| Crystal | Case | Functional | Remark | Trap energy ET − EV for the +1/0 transition, with EV of 4H-SiC [eV] | Trap energy ET − EV for the 0/-1 transition, with EV of 4H-SiC [eV] |
|---|---|---|---|---|---|
| near-interface S_C–H complex in the SiO2/4H-SiC(11-20) system | distance 2.2 Å from interface 1 into 4H-SiC | TASK | one site in one model; a metastable level in HSE06; the same calculation in HSE06 missed its lab check | 2.95 | 2.29 |